Calculated properties

TiSb (P63/mmc, hexagonal)
functional: r2SCAN
highest magnetic moment on any atom: 0.57 μ_B
saturation magnetization: 0.00 T
magnitude of the spin polarisation of the Fermi-level density of states: 0.00 %
energy gain of the FM state over the most stable alternative spin configuration: -8 meV per magnetic atom

TiNb2C2 (R-3m, rhombohedral)
functional: r2SCAN
ρ: 6.83 g cm⁻³
decomposition energy (negative if stable): -14 meV atom⁻¹
cohesive energy: 7.32 eV atom⁻¹
DOS at E_F: 0.23 per eV per atom

Magnéli phase V5O9 (P-1, triclinic)
functional: HSE06
theoretical energy gap: 1.47 eV
observed: band gap 0.2 eV

GaP
functional: r²SCAN+rVV10
net magnetic moment μ: 0.00 Bohr magnetons per atom

Mn5Co6Si (Immm, orthorhombic)
functional: r2SCAN
E_f: -0.24 eV atom⁻¹

InV2O6 (C2/m)
functional: HSE06
theoretical energy gap: 2.51 eV

MgSnF6 (R-3, rhombohedral)
functional: derived from the RPA on formation and cohesion (on r²SCAN's orbitals)
ΔE_f per F atom (RPA): -4.15 eV

Sc2CuSi3 (Fmmm, orthorhombic), (113) facet
functional: r2SCAN
surface formation energy: 1.33 J m⁻²

byströmite (MgSb2O6)
functional: DD-RSH-CAM with spin-orbit coupling
theoretical minimum direct energy gap less the fundamental gap with the dielectric-dependent range-separated hybrid DD-RSH-CAM: 0.00 eV

Mn2FeGa3 (P4/mmm), (110) surface
functional: r2SCAN
vacuum work function: 4.46 eV

Ba2ZnP2 (Ibam, orthorhombic), (130) facet
functional: r²SCAN+rVV10
surface formation energy: 0.64 J m⁻²

TcNi (P4/mmm, tetragonal), (201) facet
functional: r2SCAN
vacuum work function: 4.80 eV